Computed values

| Crystal | Symmetry | Method | Computed energy band gap [eV] |
|---|---|---|---|
| Ba3Bi2O6 | No. 139 | r2SCAN+rVV10 | 0.66 |
| AgCu2SbS4 | No. 121 | HSE06 | 0.71 |